DFT results

orthorhombic In4S2SeTe3 (Imm2) was studied in BEEF-vdW, where its density of states within about 0.2 eV of the Fermi energy equals 0.387 states/eV per atom.
tetragonal LaPtPb2Si (I4mm) (-1.2% uniaxial deformation along [110]) was studied in LAK, where its density of states within about 0.2 eV of the Fermi energy equals 0.274 states/eV per atom.
Within r2SCAN, cubic Ti3SiO (Pm-3m) is found to have a density of states within about 0.2 eV of the Fermi energy of 1.353 states/eV per atom.
tetragonal Ti2TaSn (P4_2/mmc) (-1% biaxial strain parallel to (001)) was studied in r2SCAN, where its density of states within about 0.2 eV of the Fermi energy equals 1.542 states/eV per atom, its strain energy equals 3.155 meV/atom and its average in-plane stress (tensile positive) equals -2.905 GPa.
orthorhombic MgTiCdGa (Pmmm) (-1% biaxial strain parallel to (010)) was studied in LDA, where its density of states within about 0.2 eV of the Fermi energy equals 0.464 states/eV per atom, its avg. Fermi velocity vF equals 4.299 10⁵ m/s, its strain energy equals 1.916 meV/atom and its average in-plane stress (tensile positive) equals -1.875 GPa.
Cr3Si-type Mo3Pt (+1% biaxial strain parallel to (001)) was studied in r2SCAN, where its density of states within about 0.2 eV of the Fermi energy equals 1.044 states/eV per atom, its strain energy equals 4.971 meV/atom and its average in-plane stress (tensile positive) equals 5.323 GPa.
tetragonal ordered Hf0.5Ti1.5N (P4mm) (+2.25% uniaxial deformation along [001]) was studied in vdW-DF3-opt2, where its density of states within about 0.2 eV of the Fermi energy equals 0.500 states/eV per atom.
tetragonal UAsSe (I4/mmm) was studied in PBEsol, where its density of states within about 0.2 eV of the Fermi energy equals 1.923 states/eV per atom, its spin polarization near EF equals 79.91 %, its polycrystalline shear modulus in the Voigt-Reuss-Hill approximation equals 53.66 GPa, its VRH Young's modulus equals 135.8 GPa, its elastic stiffness c11 equals 165.3 GPa and its elastic stiffness c12 equals 94.24 GPa.
Within r2SCAN-L, trigonal V6O (P-31m) (with the lattice vectors of Ti6O) is found to have a density of states within about 0.2 eV of the Fermi energy of 2.007 states/eV per atom.
PtCuAl6 (P4/mmm) (at 12 GPa) was studied in r2SCAN, where its density of states within about 0.2 eV of the Fermi energy equals 0.325 states/eV per atom.
Within HSE06, trigonal diniobium carbide (P-3m1) (ε_biax = +2.25% in the (10-10) plane, all other strains zero) is found to have a density of states within about 0.2 eV of the Fermi energy of 0.220 states/eV per atom, an avg. Fermi velocity vF of 3.698 10⁵ m/s, a strain energy of 23.40 meV/atom and an average in-plane stress (tensile positive) of 11.59 GPa.
Within r2SCAN, β-manganese monoboride is found to have a density of states within about 0.2 eV of the Fermi energy of 0.218 states/eV per atom, a spin polarization near EF of 0.40 % and a highest spin magnetic moment among all atomic sites of 2.174 Bohr magnetons.
rhombohedral CoRu (R-3m) (P = 9 GPa) was studied in vdW-DF2, where its density of states within about 0.2 eV of the Fermi energy equals 1.358 states/eV per atom and its avg. Fermi velocity vF equals 4.140 10⁵ m/s.
Within PBEsol, monoclinic Sr2AuZn (P2_1/m) (-0.75% biaxial strain parallel to (001)) is found to have a density of states within about 0.2 eV of the Fermi energy of 0.647 states/eV per atom, a strain energy of 0.433 meV/atom and an average in-plane stress (tensile positive) of -0.327 GPa.
Within r2SCAN, hexagonal Lu6MnAs2 (P-62m) is found to have a density of states within about 0.2 eV of the Fermi energy of 0.510 states/eV per atom, a spin polarization near EF of -21.87 % and a highest spin magnetic moment among all atomic sites of 3.243 Bohr magnetons.
Within PBEsol, orthorhombic La4Ir3Ge (Pmm2) (P = 3 GPa) is found to have a density of states within about 0.2 eV of the Fermi energy of 0.556 states/eV per atom.
Within r2SCAN+rVV10+SOC, LaIrGa2 (Cmcm) is found to have a density of states within about 0.2 eV of the Fermi energy of 0.606 states/eV per atom.
Within OFR2, rhombohedral MgCo4Ga3 (R-3m) is found to have a density of states within about 0.2 eV of the Fermi energy of 0.320 states/eV per atom.
trigonal Ti4FeAl2O (P-3m1) was studied in GAM (remark: doubtful: it relaxed to a cell whose proportions differ from the given one's by over 8%), where its density of states within about 0.2 eV of the Fermi energy equals 0.962 states/eV per atom, its spin polarization near EF equals -13.32 % and its highest spin magnetic moment among all atomic sites equals 2.795 Bohr magnetons.
AgIn (P6/mmm) was studied in PBEsol, where its density of states within about 0.2 eV of the Fermi energy equals 0.357 states/eV per atom.
monoclinic Cu8AgAu (P2/m) was studied in HSE06, where its density of states within about 0.2 eV of the Fermi energy equals 0.222 states/eV per atom, its polycrystalline shear modulus in the Voigt-Reuss-Hill approximation equals 36.46 GPa, its VRH Young's modulus equals 99.48 GPa, its Poisson's ratio from the Hill-averaged bulk and shear moduli equals 0.364, its vL (polycrystal) equals 4.115 km/s and its S-wave velocity of the polycrystalline material equals 1.902 km/s.
Within rSCAN, trigonal lithium hexafluoromolybdate(IV) (P312) (ε_biax = -1.5% in the (0001) plane, all other strains zero) is found to have a density of states within about 0.2 eV of the Fermi energy of 0.812 states/eV per atom, a spin polarization near EF of 100 % and a highest spin magnetic moment among all atomic sites of 1.718 Bohr magnetons.
Within LDA, hexagonal BaPb5 (P6/mmm) is found to have a density of states within about 0.2 eV of the Fermi energy of 0.478 states/eV per atom.
LaFeSi (P4/nmm) (-1.5% biaxial strain in the (100) plane) was studied in PBEsol, where its density of states within about 0.2 eV of the Fermi energy equals 0.894 states/eV per atom, its strain energy equals 3.663 meV/atom and its average in-plane stress (tensile positive) equals -2.105 GPa.